Computed values

orthorhombic WV₂C (space group Cmcm), +3% uniaxial strain parallel to [100]
functional: r2SCAN+rVV10
calculated band gap: 0.0 eV

tetragonal BaPbMo₂O₈ (space group I-4)
functional: HSE
volume: 16 Å³ per atom

monoclinic Hf₂ZrVMn₂Si₄ (space group Cm), +2.4% uniaxial strain parallel to [010]
functional: r²SCAN
longest distance from Mn to its first shell of neighbours: 2.385 Å
mean transverse strain: -0.797 %

monoclinic Bi₄Sb₂Se₉ (space group Cm)
functional: r2SCAN+D3(BJ)
calculated band gap: 0.4 eV

orthorhombic ordered InP₀.₄Sb₀.₆ (space group Imm2)
functional: AM05
remark: doubtful: it includes the strain energy of another functional's geometry
formation energy: -0.1 eV per atom

Ni12AlSi3 (space group P4/mmm), +4.5% uniaxial strain along [001], other dimensions held
functional: r²SCAN
mean distance to the nearest neighbour: 2.460 Å
shortest distance from Al to its first shell of neighbours: 2.460 Å
longest distance from Al to its first shell of neighbours: 2.571 Å

monoclinic ordered PtSi₀.₂₅Ge₀.₇₅ (space group Pm), +2% biaxial strain in (100), no Poisson relaxation
functional: GGA-PBEsol
density of states within about 0.2 eV of the Fermi level: 0.274 states/eV per atom
energy relative to the unstrained cell: 13.48 meV/atom
mean in-plane stress, positive in tension: 6.562 GPa

monoclinic Ca₂NbO₃ (space group C2/m)
functional: DFT-LDA
remark: doubtful: a missing or small moment may come from starting with too little spin, or none
density of states within about 0.4 eV of the Fermi level: 0.414 states/eV per atom

monoclinic MoTlOCl₄ (space group C2)
functional: TASK
net magnetic moment: 0.1 μB per atom

cubic BaZrO3 (space group Pm-3m), -3% biaxial strain in the (110) plane
functional: TM
hole mass (harmonic mean over directions): 1.263 m_e
energy relative to the unstrained cell: 29.57 meV/atom
mean in-plane stress, positive in tension: -10.88 GPa

cubic ReCo₂Ge (space group Fm-3m), at the lattice parameters of MnCo₂Ge
functional: PBEsol+DMFT
largest lasting moment of a d shell in the paramagnet: 0.345 μB
largest instantaneous moment of a d shell: 1.410 μB
mass enhancement of the quasiparticles: 1.368

orthorhombic K₂PdS₂ (space group Cmc2₁)
functional: GGA-PBEsol
shear modulus (Hill average): 14.40 GPa
Young's modulus (Hill average): 38.17 GPa
energy relative to the Immm structure: 16.29 meV/atom
Poisson's ratio (Hill average): 0.325
longitudinal speed of sound in a polycrystal: 4.045 km/s